Computed values

## Nb₅Al₃ [I4/mcm, #140]
r2SCAN results
modulus of rigidity (G): 66 GPa
E-modulus: 175 GPa

## Mg₄ZnSe₅ [Cmc2₁, #36]
HSE06 results
calculated Eg (direct): 3.38 eV
calculated band gap in the presence of spin-orbit coupling: 3.26 eV

## Sr₂MnO₄ [I4/mmm, #139]
r2SCAN results
ρ_calc: 5.47 g/cm3
formation energy ΔEcp relative to the most competing phases: -5 meV/atom
cohesive energy per atom: 5.37 eV per atom

## GdPt2Zn3 [P6/mmm], (21-31) surface
r2SCAN results
surface energy per unit area: 1.43 J m⁻²

## Hf₄O [Cmce, #64], (011) surface plane
r2SCAN results
surface energy per unit area: 2.18 J m⁻²

## KPr₂AgS₄ [Cmcm, #63]
r²SCAN+rVV10 results
elongation of the equilibrium crystal shape: 1.039
particle flatness (Wulff model): 1.05
percentage area of the main crystallographic form in the equilibrium habit: 52 %
weighted surface energy γ̄ (Wulff shape): 0.63 J m⁻²
energy of formation for a particle 5 nanometres in size: -1.692 eV per atom
sphericity of the equilibrium crystal shape: 0.88

## LaCu2In [Fm-3m]
r2SCAN results
bulk modulus: 79 GPa

## Cr₅B₆ [Cmmm, #65]
r2SCAN results
largest atom-resolved magnetic moment: 1.48 μB
μ0M: 0.00 T
magnitude of the spin polarization at the Fermi level: 0.00 %
energy of the lowest non-ferromagnetic order relative to the ferromagnetic state: -16 meV per magnetic atom

## LuMn₆Sn₆ [P6/mmm, #191]
r2SCAN results
elongation of the equilibrium crystal shape: 1
particle flatness (Wulff model): 1.05
percentage area of the main crystallographic form in the equilibrium habit: 40 %
weighted surface energy γ̄ (Wulff shape): 0.923 J m⁻²
energy of formation for a particle 5 nanometres in size: -0.026 eV per atom
sphericity of the equilibrium crystal shape: 0.95

## Sc₃MnC₃ [Cmcm, #63], Hᵢ
r2SCAN results
M_tot(host cell + one H atom) − M_tot(host cell): 1.42 μB

## double perovskite La₂ZnPtO₆
DD-r²SCANH with spin-orbit coupling results
calculated electronic band gap: 3.60 eV

## LaNiGeN [P4/nmm, #129]
r2SCAN results
ρ_calc: 7.36 g/cm3
formation energy ΔEcp relative to the most competing phases: -77 meV/atom
cohesive energy per atom: 5.29 eV per atom
total DOS at the Fermi energy: 0.34 per eV per atom

## Zn₂P₂S₆ [R3̄, #148]
r²SCAN+rVV10 results
bulk modulus: 36 GPa

## FeMoO₄ [P1̄, #2]
r²SCAN+rVV10 results
remark: the magnetic order is undecided
total magnetic moment per atom: 0.67 Bohr magnetons per atom

## TaRu5Si4 [P4/mmm]
r2SCAN results
ρ_calc: 10.20 g/cm3
formation energy ΔEcp relative to the most competing phases: 18 meV/atom
cohesive energy per atom: 6.43 eV per atom
total DOS at the Fermi energy: 0.35 per eV per atom

## Ba₂Sn₃O₈ [C2/m, #12]
HSE06 results
calculated electronic band gap: 3.91 eV

## TiNbN₂ [P4/mmm, #123], (001) surface plane
r²SCAN+rVV10 results
surface energy per unit area: 1.76 J m⁻²

## Tc2FeRh [I-4m2]
r2SCAN results
ρ_calc: 10.85 g/cm3
formation energy ΔEcp relative to the most competing phases: 198 meV/atom
cohesive energy per atom: 5.62 eV per atom
total DOS at the Fermi energy: 0.92 per eV per atom

## columbite-type MgV₂O₆, Oᵢ
r2SCAN results
binding energy of a single interstitial O atom: -2.24 eV
relaxation volume Ω_rel of an interstitial oxygen atom: 8.3 Å3
M_tot(host cell + one O atom) − M_tot(host cell): 0.00 μB

## BaIn₂Se₄ [Fddd, #70], As_Se
the study of a defect (r²SCAN+rVV10, against HSE06's band edges) results
defect formation energy E_f (EF at midgap, most favorable chemical potentials): 1.20 eV

## Zn₁₆VW₇O₃₂ [C2, #5]
r²SCANh results
ρ_calc: 6.58 g/cm3
formation energy ΔEcp relative to the most competing phases: 153 meV/atom

## Sc4O [P2/m], (100) surface
r2SCAN results
work function: 3.86 eV

## Co₂Ta₄Se₁₃ [C2/m, #12], (403̄) surface plane, no spin
r²SCAN+rVV10 results
work function: 5.05 eV

## Na₂TiTeO₆ [R3, #146]
HSE06 results
calculated Eg (direct): 4.58 eV
calculated band gap in the presence of spin-orbit coupling: 4.49 eV
ρ_calc: 4.24 g/cm3
formation energy ΔEcp relative to the most competing phases: -35 meV/atom